[r2SCAN] orthorhombic RuAgCu2 in Pmm2: density of states N(E) averaged over approximately EF ± 0.2 eV = 0.507 states/eV per atom, mean Fermi speed = 4.532 10⁵ m/s, orientationally averaged unscreened plasma frequency = 5.242 eV, product of resistivity and electron mean free path, averaged over directions = 10.64 10⁻¹⁶ Ω m²